r2SCAN molecular dynamics predicts that the recoil ejection of Br from the surface of a-HfO₂ dosed with 7.5 HBr per nm², starting from the bare surface (kick along the outward normal to the Br atom, which has no covalent bonds to the surface and lies 2.23 Å below the highest atom, 1.19 nm² cell at 0 K, one trajectory after a recoil of 5.44 eV) (remark: a learned potential made the glass) has a force pulling the Br atom back toward the surface at 119.8 fs of 0.51 eV/Å, a force pulling the Br atom back toward the surface at 142.3 fs of 0.37 eV/Å and a force pulling the Br atom back toward the surface at 164.8 fs of 0.27 eV/Å.